Calculated properties

compound	space group	case	functional	remark	result
tetragonal Ta$_{4}$N$_{3}$	I4/mmm, No. 139	Ga$_\text{N}$, rocksalt superstructure with ordered vacancies, minimum over the inequivalent sites	RPBE on r2SCAN geometries	not checked against measurements	defect formation energy of dissolved Ga, chemical potentials set by bulk Ga and N$_{2}$ 5.86 eV
corundum (Al$_{2}$O$_{3}$)	-	N$_\text{O}$-Si$_\text{Al}$ associate, charge -1, spin 1/2, about C1 symmetry, nucleus: O with 3 Al at 1.77 to 1.89 Å, 2.49 Å from the atom with the most spin	r2SCAN on HSE06 geometries	this charge is never the stable one	C$_{Q}$(¹⁷O) 2.88 MHz; spin density integrated over the atom's Voronoi cell 0.098 electrons
trivalent Ge center back-bonded to two Ge atoms and one O atom near the Ge(001)/GeO$_{2}$ interface	-	0.9 Å into the Ge from interface 1, total charge 0, reaction: Ge• + HF → Ge-F + H	RPBE	one path at one site in one model; an end point may not be fully relaxed; the path dips below its start; not checked against measurements	IS energy referenced to the separated reactants, neutral dangling bond and gas-phase HF 0.47 eV
amorphous In-Zn oxide (In:Zn = 1:5)	-	O atom (bonded to 1 In and 3 Zn; 3.27 Å from the defect) at an O vacancy holding one H (charge -1; as H on metal; the missing O was bonded to 2 In and 1 Zn; nearest metals In at 1.7 Å, Zn at 1.8 Å, In at 2.6 Å, Zn at 2.8 Å and In at 3.0 Å)	HSE06 on r2SCAN geometries	such values missed their lab check; a learned potential made the glass; it may ionize in a larger cell; metals trap two of the electrons, and in HSE06 such forms are almost never as stable as charge +1	oxygen-17 quadrupolar coupling C_Q 1.54 MHz
ScCp2Cl adsorbed on Al/Sc-terminated Al3Sc(111) precovered with 10.3 H per nm²	-	2.03 nm² surface supercell	rev-vdW-DF2	-	minimum adsorbate–surface Cl–Sc distance 2.61 Å; longest scandium-carbon bond length in the adsorbate 2.49 Å; max. C-C bond length (adsorbate) 1.42 Å; Sc-Cl bond length of the adsorbed species 2.50 Å
NiSi2	Fm-3m	dissolved W, rich limits set by the pure elements or spontaneous vacancies, ignoring other compounds	optB86b-vdW on r2SCAN geometries	the same calculation in r2SCAN missed its lab check	Ni-rich equilibrium activation enthalpy of diffusion via V_Ni, with its most stable site as the zero of energy 6.41 eV; equilibrium activation energy for diffusion by the Ni vacancy mechanism, relative to its most stable site (Si-rich limit) 4.45 eV
free-standing ZrO$_{2}$ slab (parent phase: polar orthorhombic Pca21, orientation: (001), cation layers: 7)	-	polar along c, both faces bare and identified by their as-cleaved polarity	PBEsol on r2SCAN+rVV10 geometries	not checked against measurements; the film left that phase as it relaxed, and what it became depends on the search	difference in vacuum energy level, positively poled face minus negatively poled face 0.02 eV
interstitial H near the interface of SiO2 on the polar faces of Al0.25Ga0.75N	-	0.0 Å into the amorphous SiO2 from interface 2, the N face, (000-1), of Al0.25Ga0.75N against SiO2, bonded to 1 O at charge +1, bonded to 1 N at charge -1	HSE06	one site in one model; the H stays a proton, with its electrons on the stack's own atoms; its depth differs with its charge; this method missed its lab check; includes rebonding	mass-weighted structural difference between the equilibrium geometries in charge states +1 and -1 16.6 amu^½ Å
threefold-coordinated Si with a dangling bond and three Si neighbours near the interface of SiO$_{2}$ with Si$_{0.75}$Ge$_{0.25}$(001) pseudomorphically strained to Si	-	0.8 Å into the Si0.75Ge0.25 from interface 2, total charge +1, reaction: Si-H → H in one of that atom's back bonds	HISS + transition-state theory with a kT/h prefactor	one path at one site in one model; the products have a lower arrangement; the same calculation in HSE06 missed its lab check	log10 k$_{r}$ (s⁻¹, ZPE-corrected, T = 125 °C) 9.6; log10 k$_{r}$ (s⁻¹, ZPE-corrected, T = 400 °C) 11.2
(CH$_{3}$)$_{3}$CNH$_{2}$* → CH$_{3}$C(CH$_{2}$)(CH$_{3}$)NH$_{2}$* + H* step on the (0001) facet of Ru precovered with 1.3 DMBD per nm²	-	1.59 nm² cell, dmbd: 2,3-dimethylbutadiene	harmonic transition-state theory on r2SCAN+rVV10//rev-vdW-DF2	the same calculation in rev-vdW-DF2 missed its lab check on clean surfaces' barriers; any barrier to entering the layer is left out; may be too fast, as any rise to the separated fragments isn't counted	log10(reaction probability per collision from the gas) at 300 °C, site blocking by the layer ignored 0.0
CdTe	-	F$_\text{Te}$, spin-polarized, total moment 1 μB at charge state 0 and 0 μB at charge state -1	HSE06	one charge is never the lowest (negative U); it has rearranged away from the named sites; such energies were too low in their lab check	vertical optical transition energy for electron ionization at q = -1 1.07 eV; photon energy of vertical emission on hole capture at charge -1, if radiative 0.43 eV
amorphous In-Ga-Zn oxide (In:Ga:Zn = 10:1:1)	-	O atom (neighbours Ga at 1.89 Å (which has 4 O), In at 2.13 Å (5 O), In at 2.19 Å (6 O)), defect-free, quenched sample 5, 1 eV broadening, energy scale calibrated to ZnO's measured peak	r2SCAN with half a core hole	such values missed their lab check; a learned potential made the glass	X-ray absorption onset E$_{onset}$ at the O K edge (0.25 Mb criterion) 531.44 eV; center of gravity of the O K-edge absorption from 528 to 548 eV 538.44 eV; E$_{peak}$ (O K-edge XAS, peak 1 of 3) 534.1 eV; O K-edge absorption peak energy (2nd of 3 peaks) 538.0 eV; energy of the 3rd of 3 peaks in the O K-edge XAS spectrum 545.5 eV
ZrN	Fm-3m	cleavage on the (210) plane, with a stepped cut in a cell of 4.59 × 10.25 Å	r2SCAN	not checked against measurements; r2SCAN probably overstates the clean faces' magnetism	relaxed W$_{sep}$ (two-surface total, lowest-energy r2SCAN geometry found) 4.22 J m⁻²
TiN(111) with a mixed O/OH termination (O:OH = 2:1) filling all sites of the next N layer	-	Cl atom (bonded to Ta, and to Ti of the surface) of intact adsorbed TaCl5, adsorbate coverage of 1.08 per nm²	PBEsol ΔSCF on r2SCAN+rVV10 geometries	its lab check passed, but had no case like this; an idealized termination; a bond of the surface opens	Cl 2p3/2 binding energy (referenced to the Fermi level, calibrated to one measured line) 199.53 eV
amorphous Ga-Zn mixed oxide with a molar Ga-to-Zn ratio of 1:5	-	O atom (of a hydroxyl; neighbours Zn at 1.92 Å (which has 4 O), Zn at 2.08 Å (5 O), Zn at 2.09 Å (4 O); H at 1.003 Å; 1.0 Å from the defect) at interstitial H (charge +1; as a hydroxyl; nearest metals Zn at 2.5 Å, Zn at 2.6 Å, Zn at 2.6 Å, Zn at 2.7 Å and Zn at 2.7 Å), 1 eV line broadening, absolute energy scale set by the measured peak of ZnO	LAK with a full core hole on r2SCAN geometries	such values missed their lab check; a learned potential made the glass; includes a lasting rearrangement of the glass	X-ray absorption onset E$_{onset}$ at the O K edge (0.25 Mb criterion) 533.42 eV; center of gravity of the O K-edge absorption from 528 to 548 eV 539.88 eV; E$_{peak}$ (O K-edge XAS, peak 1 of 3) 535.8 eV; O K-edge absorption peak energy (2nd of 3 peaks) 539.4 eV; energy of the 3rd of 3 peaks in the O K-edge XAS spectrum 546.0 eV
rutile GeO$_{2}$	-	As$_\text{Ge}$-v$_\text{Ge}$ associate, charge -2, spin 1/2, about C1 symmetry, nucleus: O with 3 Ge at 1.87 to 1.91 Å, 2.67 Å from the atom with the most spin	DD-PBE0 on HSE06 geometries	-	Fermi contact hyperfine coupling a$_{iso}$ of ¹⁷O -3.40 MHz; anisotropic part b of the ¹⁷O hyperfine interaction (A∥ = a$_{iso}$ + 2b) -3.33 MHz; C$_{Q}$(¹⁷O) 7.64 MHz; spin density integrated over the atom's Voronoi cell 0.016 electrons
amorphous hydrogenated silicon-rich nitride (SiN:H) with 13 atomic percent hydrogen (simulation cell Si$_{52}$N$_{56}$H$_{16}$)	-	reaction Si-Si + H2 → Si-H + H-Si of one molecule with one Si-Si bond, 3 typical bonds, averaged	PBE0-D3(BJ) on r2SCAN+rVV10 geometries	barely checked against measurements; the glass is a bond-switching model; probably about 0.2 eV too low, to judge by coupled cluster on molecules; at some sites a higher saddle may lie on the way	saddle-point energy (isolated molecule + pristine glass taken as zero) 2.39 eV; activation energy relative to the molecule's lowest-energy state next to the bond 1.99 eV
SiC	F-43m	Sc on Si's site at the C core of the 30° Shockley partial, Burgers vector 1/6⟨112⟩, line along ⟨110⟩, glide plane (111), core structure: glide set, with its core atoms paired along the line, one defect per 12.3 Å of line	r2SCAN	-	nearest-neighbor distance of Sc at the dislocation core, charge state -1 2.10 Å; Loewdin partial charge of the scandium atom at the dislocation core, for overall defect charge -1 1.08 e; lowest-energy site to core center distance (q = -1) 2.7 Å; percentage excess in Voronoi volume, in the pristine core, at its preferred site in charge state -1 4.5 %
amorphous SiO$_{2}$ with 4.1 OH/nm²	-	band of the torsion of OH bonded to Si (one mode per cell) at the reacting site after the step O-H* + O-Hf(OH)3* → (O)2Hf(OH)2* + H2O (earlier: HfCl4 binds at O-H and loses Cl as HCl, then H2O replaces the grafted group's Cl with OH, releasing HCl (three times)), 1.5 nm² supercell	PBEsol	not checked against measurements; one small patch, and a learned potential made the glass; the product may have lower forms; rough, from few k-points	infrared band strength per cell, summed over the two in-plane axes 32 km/mol
the reactant complex of the gas-phase protolysis Rh(hfac)(CO)2 + (CH3)2NNH2 → Rh(CH3N(CH3)NH)(CO)2 + Hhfac	-	singlet; Hhfac: hexafluoroacetylacetone (enol), hfac: hexafluoroacetylacetonate	r2SCAN-D4//ωB97X-D3(BJ)	not checked against measurements	H$_{rel}$ (298 K, separated reactants as zero) -35.6 kJ mol⁻¹
Si0.5Ge0.5(100)-(2×1), with one Cl on each dimer atom	-	etch step (*Si)SiCl3 + Cl(g) → *Si• + SiCl4(g) (Cl• breaking the last Si-Si back bond; once the site has reacted with 2 Cl2), at a site where one Si atom starts bonded to Cl at 2.05, Cl at 2.06, Cl at 2.06, Si at 2.46 Å, 1.22 nm² cell	transition-state theory on HSE06-D3(BJ)//r2SCAN+rVV10 with a ωB97M-V cluster correction	r2SCAN+rVV10 missed its lab check on barriers; includes the strain of a crowded layer; one random arrangement of the alloy; semilocal DFT tends to lower or remove radicals' barriers	log10(k/s⁻¹) from the adsorbed state at 25 °C 1.2; log10(k/s⁻¹) from the adsorbed state at 250 °C 6.0; log10(k/s⁻¹) from the adsorbed state at 600 °C 8.5
2H-WSe$_{2}$ (P63/mmc) with a substitutional Ru_W density of 6.7×10²⁰ cm⁻³ (4.17% of the W sublattice)	-	no SOC, bulk layered, periodic neutral dopants at the undoped r2SCAN+rVV10 lattice constants, mm2 site	r2SCAN on r2SCAN+rVV10 geometries	not checked against measurements; another form is close in energy, and other methods may prefer it	K→H conduction valley energy at fraction 0.25 relative to the conduction band edge (undoped host) 0.255 eV; variation with doping of E$_{c}$ − E$_{CBM}$ for the valley at 0.25 of the way from K to H 0.036 eV; depth of the valence valley at K below the valence band edge in the undoped host 0.224 eV; change on doping in the depth of the valence valley at K below the valence band edge -0.033 eV
zinc interstitial in amorphous GeO$_{2}$	-	ground-state site in each structural model, averaged over models	PBEsol on r2SCAN geometries	not checked against measurements; a learned potential made the glass	transition level ε(0/2+) measured from the VBM 1.87 eV
orthorhombic Pbcn Hf$_{0.5}$Zr$_{0.5}$O$_{2}$	-	epitaxially strained to the (101) plane of the polar phase at +2% biaxial strain, in its own lowest-energy orientation, single Hf$_{16}$Zr$_{16}$O$_{64}$ SQS	r2SCAN+rVV10	-	ECN(Hf) 5.8; mean bond length around Hf 2.076 Å; ECN(Zr) 5.7; mean bond length around Zr 2.091 Å; ECN(O) 2.9; mean bond length around O 2.083 Å